Calculated properties

junction between LaAlO₃ and SrTiO₃ on LSAT(001)
functional: a dielectric-dependent hybrid+SOC
remark: this method failed a lab check: barrier for electrons
band offset CBM(SrTiO₃) − CBM(LaAlO₃): -1.738 eV

junction between Ba₀.₅Sr₀.₅TiO₃ and La₀.₅Y₀.₅Al₀.₇₅Ga₀.₂₅O₃ on NdGaO₃(001)
functional: a dielectric-dependent hybrid+SOC
remark: this method failed a lab check: barrier for electrons
band offset CBM(La₀.₅Y₀.₅Al₀.₇₅Ga₀.₂₅O₃) − CBM(Ba₀.₅Sr₀.₅TiO₃): 3.049 eV